Computed values

Formula; Space group; Method; Result
Sn2Ni2TaY; No. 31; DFT (r2SCAN); "Y-site V_zz -2.19 ×10²¹ V/m²; quadrupole asymmetry parameter for yttrium 0.96; Ta-site V_zz -6.05 ×10²¹ V/m²; quadrupole asymmetry parameter for tantalum 1; absolute value of eQV_zz/h at the tantalum nucleus 464 MHz; highest Ta NQR frequency 88.7 MHz"
IrNi3Co2; No. 65; DFT (r2SCAN); "saturation magnetisation μ_0M_s 1.20 T; spin polarization at E_F -36 %"
Sn2ZrHf3C2; No. 156; DFT (r2SCAN); ρλ along the worst axis 25.7 ×10⁻¹⁶ Ω m²
Y2MnFeO6; P21/c; hybrid DFT (HSE06); calculated lowest direct bandgap 2.65 eV